{"compound": "KBiO2", "space_group": "C2/c", "method": "r²SCAN + spin-orbit coupling", "spin splitting of the valence band [meV]": 0.00, "spin-splitting parameter α of the valence band [eV Å]": 0.00, "CB spin splitting [meV]": 0.00, "CB spin-splitting coefficient α [eV Å]": 0.00}